Calculated properties

1. [Cu(NH2OH)3]+ in water, trigonal planar, singlet, ligand bound by 3 amine N, protonated at O on N ×3; ligand, in any protonation state: hydroxylamine: B3LYP-D4/C-PCM with no outer waters minimum Cu–N_amine distance 2.000 angstrom, longest bond from Cu to a ligand amine N 2.075 angstrom